Ga$_2$As$_2$H$_2$ICl (space group Pm, #6) by DFT-r2SCAN → computed Kane energy of the transition across the least direct gap 1.39 eV